Crystal	Space group	Method	Orbital contribution to the Mn magnetic moment with spins oriented along the a axis [Bohr magnetons]	Orbital contribution to the Se magnetic moment with spins oriented along the a axis [Bohr magnetons]
Co₂MnSe₄	Fd3̄m	r2SCAN + SOC	0.016	0.002